Calculated properties

CsKTlTaSe4 (space group I222)
functional: r2SCAN
formation energy: -1.14 eV/atom

CaAuHg3 (space group I4mm)
functional: SOGGA11
formation energy: -0.38 eV/atom

RuAgGaAl (space group F-43m)
functional: PBEsol
formation energy: -0.17 eV/atom

LaZn2GaAl (space group Imm2)
functional: PBEsol
formation energy: -0.49 eV/atom

Heusler TiCu2In (space group Fm-3m)
functional: SCAN
formation energy: -0.22 eV/atom

Ta3Fe (space group P4/mmm)
functional: PET-OMat-S (machine-learned potential)
formation energy: -0.07 eV/atom

Cs2RbCl3 (space group P-3m1)
functional: PBEsol
formation energy: -2.00 eV/atom

CaMg5P4 (space group P-3m1)
functional: PBEsol
formation energy: -0.81 eV/atom

Ga3AlSb2P2 (space group Cmm2)
functional: MS1
formation energy: -0.26 eV/atom

Cd2SnGeAs4 (space group I-42m)
functional: MS1
formation energy: -0.07 eV/atom

NiRu3Cu8 (space group P-3m1)
functional: HSE06
formation energy: 0.18 eV/atom

L12 Ti3Al
functional: LDA
formation energy: -0.28 eV/atom
measured: Ti3Al (ε): formation enthalpy -110 kJ/mol, or -0.286 eV/atom